Within PBEsol, the (110) intermetallic TaMo10 surface (space group C2/m) (4.1 Å slab) is found to have an electronic density of states near the Fermi level (within about 0.2 eV) of 1.028 states/eV per atom.
Within r²SCAN+rVV10, a (111) slab of nickel indium nitride Ni6In2N (space group Fm-3m) (13.0 Å slab) is found to have a surface energy of 1.63 J m⁻².